Q: What does PBEsol ΔSCF on r2SCAN+rVV10 geometries give for a surface Ti atom (bonded to 7 Si, and to Cl of the adsorbate; 0.1 Å above the adsorbate-free surface's top heavy atom) beside reacted AlCl3 (inserted into a surface bond) on bare, unpassivated (001) surface of the C54 polymorph of TiSi2 (θ = 0.64 nm⁻²) (remark: its lab check passed, but had no case like this; the thin slab distorts; the surface is metastable, as it has a lower form; other products may be lower)?
A: The titanium 2p3/2 core-electron binding energy shift (ΔCEBE) from the same level in the substrate is 0.61 eV.